Simulation summary

* β-Si3N4(10-10) after N → 3 Br substitution at 2.3 sites/nm² on the clean surface, in-plane supercell area: 1.32 nm2: r²SCAN+rVV10 (remark: a rebuilt layer, which a real surface needn't reach; from a provisional projection) initial-state average ICOHP of the back bonds to N left unbroken, for surface Si that gains 1 added Br neighbors -8.25 eV, final-state average ICOHP of the unbroken back bonds to N of surface Si atoms having 1 added Br neighbours -8.07 eV
* initially bare ZrN(100), after replacing 4.8 N per nm² by 2 O each, in-plane supercell area: 0.84 nm2: r²SCAN+rVV10 (remark: a rebuilt layer, which a real surface needn't reach; from a provisional projection) average ICOHP of uncleaved zirconium–nitrogen back bonds before the surface is modified (raised surface Zr with 3 added O attached) -3.58 eV, average ICOHP of the intact Zr–N back bonds after modification for a lifted surface Zr atom bonded to 3 added O -4.99 eV